DFT results

- MgZn3S2Te2 (space group C2), +1.6% uniaxial strain along [100], other dimensions held: GW (G₀W₀@r2SCAN) calculated minimum direct energy gap 2.911 eV
- C5H3ClN2O2 (space group P1), at 4 GPa: r2SCAN+rVV10 calculated minimum direct energy gap 2.701 eV